First-principles data

Within r2SCAN, NiPd<sub>5</sub>S (P4/mmm) is found to have a mean atomic volume of 14.8 Å³ per atom.
RbZnNpTe<sub>3</sub> (Cmcm) was studied in r2SCAN+rVV10, where its energy separation between the spin-up and spin-down valence band maxima equals 1.05 eV and its E<sub>CBM</sub>(opposite spin) − E<sub>CBM</sub> equals 0.27 eV.
Ag<sub>3</sub>NpI<sub>2</sub>Br<sub>6</sub> (C2/m) was studied in r2SCAN+U, where its formation energy per atom equals -0.85 eV/atom.
YAl<sub>6</sub>Si<sub>18</sub>O<sub>2</sub>N<sub>30</sub> (P1) was studied in r2SCAN, where its K/μ equals 1.74, its longitudinal sound velocity equals 10.7 km s⁻¹, its speed of sound (transverse waves) equals 6.12 km s⁻¹, its average elastic wave velocity v<sub>m</sub> equals 6.80 km s⁻¹, its θ<sub>D</sub> equals 918 K and its minimum phonon thermal conductivity equals 2.6 W m⁻¹ K⁻¹.